First-principles data

According to r2SCAN, rutile SnO2 in P42/mnm has a formation energy of -1.90 eV per atom. In the lab, it shows a formation enthalpy of -2.006 eV/atom (tetragonal, 298 K).
At the HSE06 level, a (101) slab of Sc2Sr2BaO6 in I4/mmm (d_slab = 4.0 Å) shows a surface energy of 0.70 J/m².
According to r2SCAN+rVV10, a neutral Ni vacancy (12-fold site) in BaNi3Ge2 in P63/mmc (36-atom cell, from the pure elements) has a formation energy of 0.84 eV.
At the BLYP level, neutral W on the Mo site (site 1 of 2) in a sheet of Mo2W3S10 (30-atom simulation cell) shows an ionization energy of 5.46 eV.
At the PBEsol level, Ga substituting for Al in MgLaPt4Al2 in R-3m (1 in 8) shows a substitution energy of 0.60 eV.
According to HSE06+D3(BJ), PbLa2Cl2 in P-3m1 has a theoretical widest gap near the Fermi level of 0.717 eV and a theoretical gap between filled and empty levels of 0.717 eV.
According to HSE06, a neutral As vacancy (site 1 of 7) in In4Ga2AlAs7 in Cm (42-atom cell) has a theoretical widest gap near the Fermi level of 0.200 eV and a theoretical gap between filled and empty levels of 0.000 eV.
According to vdW-DF3-opt1, GaAl3N4 in I-42m has a volume of 10.8 Å³ per atom.
According to SevenNet-l3i5 (machine-learned potential), Co3CsO6 in C2/m has a bulk modulus of 48 GPa.
At the PBEsol level, a (110) slab of Au4Mg5Ge in P4/mmm (d_slab = 9.2 Å) shows a density of states within about 0.2 eV of the Fermi level of 0.350 states/eV per atom.
According to SevenNet-0 (machine-learned potential), Ge on the Pd site in kotulskite (PdTe) in P63/mmc (1 in every 16 substituted) has a substitution energy of 0.70 eV.
At the r2SCAN level, Si on the Ge site (8-fold site) in Ca5Ge3O in Fmmm (1 in every 12 substituted) shows a density of states within about 0.4 eV of the Fermi level of 0.521 states/eV per atom.
According to r2SCAN, a neutral Hf vacancy (site 1 of 2) in Hf2Pt3Pd3 in P63/mmc (32-atom cell) has a mean outward shift of the defect site's first shell of neighbours of -0.008 Å and a largest shift of a host atom of 0.065 Å.
According to PET-OMat-S (machine-learned potential), a neutral native Si interstitial in Hf4SiN3 in P63/mmc (48-atom cell, μi = μi(pure element)) has a formation energy of 0.33 eV.
According to HSE06, Ru6Nb5Ta in Immm has a density of states within about 0.4 eV of the Fermi level of 0.517 states/eV per atom.
According to r2SCAN+SOC, a neutral vacant Cu site in CuLaSrSe3 in P-1 (36-atom cell, μi = μi(pure element)) (remark: doubtful: it includes the strain energy of another functional's geometry) has a formation energy of 0.63 eV.
At the r2SCAN level, TiHfMg2N4 in P2/m shows a volume of 10.5 Å³ per atom.
At the SevenNet-l3i5 (machine-learned potential) level, C substituting for N (site 5 of 6) in Hf3Zr2TaN6 in P3m1 (1 in 24) shows a substitution energy of 1.16 eV.
At the r2SCAN level, Cd substituting for Cu in SrAu4CuGa2 in R-3m (1 in 4) shows a substitution energy of -0.02 eV.
At the AK13 level, MgGaSnN3 in Cc shows a theoretical widest gap near the Fermi level of 2.166 eV and a theoretical gap between filled and empty levels of 2.166 eV.
At the HSE03 level, Zr on the Mo site in MoN in P3m1 (1 in every 18 substituted) shows a density of states within about 0.4 eV of the Fermi level of 0.460 states/eV per atom.
According to r2SCAN+D4+SOC, an ultrathin sheet of InTe in R-3m (1-layer slab) has a hole mass (harmonic mean over directions) of 8.657 m_e.
According to PBEsol, a (110) film of CaScZnGa (about 7 Å thick, with Mg for the outermost Ca) has a mean distance to the nearest neighbour of 2.878 Å, a height between the outermost atoms of 4.853 Å and a distance from a replaced site to the nearest atom of the rest of the film of 2.840 Å.
At the HSE06 level, a (001) slab of In2PdSc in Cmcm (d_slab = 3.6 Å) shows a theoretical band gap of 0.00 eV.